Simulation summary

GGA-PBEsol predicts that Mo3Ta (Immm) has a density of states within about 0.2 eV of the Fermi level of 0.469 states/eV per atom and a mean Fermi velocity of 7.449 10⁵ m/s. HSE gives LuTaGe4 (Amm2) a volume of 18 Å³/atom.